[PBE0-D3(BJ)//ωB97X-D3(BJ)] gaseous PdBr⁺, triplet, cation of: palladium monobromide (remark: the singlet is spin-contaminated, so the true gap is probably about twice this): S–T gap E_singlet − E_triplet (without ZPVE) = 0.14 eV
[PBEsol + Boltzmann transport with a constant mean free path] NaCu4S4 [P-3m1, #164], r2SCAN structure (remark: the same calculation in r2SCAN missed its lab check; so anisotropic that a polycrystal's value can lie far from the mean; numerically unsure, as it hardly conducts in one direction): ordinary low-field Hall coefficient R_H for B ∥ a at 295 K (negative for electrons) = 6.82 ×10⁻¹⁰ m³/C, ordinary part of the weak-field Hall coefficient at 295 K for H//c (R_H < 0 if electron-like) = 10.2 ×10⁻¹⁰ m³/C, direction-averaged ordinary low-field Hall coefficient R_H at 295 K (negative for electrons) = 7.96 ×10⁻¹⁰ m³/C
[r2SCAN meta-GGA] amorphous HfO2 between TaN(001) electrodes with 4.8 more O per nm², Ta atom (bonded to 6 N at 2.14 to 2.32 Å and 1 Ta at 2.75 Å; 2.3 Å into the electrode from the electrode's outer plane) in a stack (remark: one small model of the interface; the stack has a lower, rebuilt form): ground-state atoms-in-molecules (AIM) charge on Ta = 1.84 e
[RPBE//rev-vdW-DF2] dissociation of SiH3OCH(CH2N(CH3)2)(CH3)* into SiH2OCH(CH2N(CH3)2)(CH3)* and H* on Cu(111) (remark: it probably has a faster way to split; DFT didn't follow the whole path): apparent activation energy relative to the gas-phase reactant = 0.87 eV